Computed values

cubic IrSbTe (space group P2$_{1}$3) / HSE06+D3 / formation energy -0.7 eV/atom
monoclinic Zn$_{4}$MnSe$_{5}$ (space group Cm) / r2SCAN / formation energy -0.9 eV/atom
Cs4SiS4 (space group P42/nmc) / r2SCAN / formation energy -1.4 eV/atom
tetragonal Tl$_{2}$HgSiSe$_{4}$ (space group I$\bar{4}$2m) / r2SCAN / formation energy -0.5 eV/atom
tetragonal Fe$_{6}$CoAl (space group P4/mmm) / r2SCAN / formation energy -0.1 eV/atom
tetragonal Rb$_{3}$Ca$_{2}$Cl$_{7}$ (space group I4/mmm) / r2SCAN / formation energy -2.5 eV/atom
Ti5Rh (space group Cmcm) / r2SCAN / formation energy -0.2 eV/atom
orthorhombic CuInTeS (space group I2$_{1}$2$_{1}$2$_{1}$) / HSE06 / formation energy -0.5 eV/atom
orthorhombic TiRhAs (space group Pnma) / r2SCAN+rVV10 / formation energy -1.0 eV/atom
MoO5U (space group Pcca, #54) / r2SCAN+U / formation energy -2.8 eV/atom
tetragonal CaCr$_{4}$C$_{4}$ (space group I4/m) / r2SCAN / formation energy -0.1 eV/atom
tetragonal ZnInAlS$_{4}$ (space group I$\bar{4}$) / r2SCAN / formation energy -1.0 eV/atom
antiperovskite Y$_{3}$TlC / r2SCAN / formation energy -0.6 eV/atom
rhombohedral V$_{2}$O$_{3}$ / r2SCAN / formation energy -2.7 eV/atom; vs lab value: formation enthalpy = -290 kcal/mol (298 K)
orthorhombic Fe$_{2}$TeO$_{6}$ (space group Pbcn) / r2SCAN+U / formation energy -1.5 eV/atom
tetragonal RuNbO$_{4}$ (space group I4$_{1}$md) / r2SCAN / formation energy -2.1 eV/atom